First-principles data

formula & symmetry & case & functional & remark & result & experiment \\
\hline
ZnSc$_{2}$GeO$_{6}$ & P-3m1, No. 164 & - & DFT-LDA & doubtful: it includes the strain energy of another functional's geometry & heat of formation -2.5 eV per atom & - \\
Nb & Im-3m & -0.75% uniaxial strain along [001] & HSE & - & calculated band-gap energy 0.0 eV & unstrained Nb (Im-3m): band gap 0 eV (a metal, no gap) \\